hexagonal niobium disilicide [#180], freestanding 0.43 nm (10-11) film, 11 atomic layers, both faces Si-terminated and cut 0.67 Å above the next Si layer by RPBE on rescaled r²SCAN geometries (remark: the relaxation wasn't fully converged; functionals differ widely on its moments) -> density of states at the Fermi level 0.529 states/(eV atom)
single H₂ molecule in an interstitial position in amorphous In₂O₃ by DFT-HSE06 (remark: a learned potential made the glass; not checked against measurements) -> standard deviation over sites beside voids of the lowest single-hop barrier (charge 0, H2 moves to another place) 0.33 eV
bare α-Al₂O₃ (0001) substrate, surface Al atom (bonded to 5 O; 1.5 Å below the adsorbate-free surface's top heavy atom; one of 2 alike) beside reacted WCl6 (split into Cl5OW (with O from the slab, on Al) and Cl (on Al)), coverage 0.73 per nm² by HSE06 ΔSCF on r²SCAN+rVV10 geometries (remark: its lab check passed, but had no case like this; other products may be lower) -> core-level Al 2p3/2 binding-energy shift (relative to the substrate's own line) 0.02 eV
tetragonal moly disilicide [#139], Nb on the Si site (Nb_Si), rich limits set by the pure elements or spontaneous vacancies, ignoring other compounds by RPBE on r²SCAN geometries (remark: not checked against measurements; may not be converged with the cell's size) -> solution energy (Mo-rich, Nb from bulk Nb) 1.68 eV, solution energy (Si-rich, Nb from bulk Nb) 2.37 eV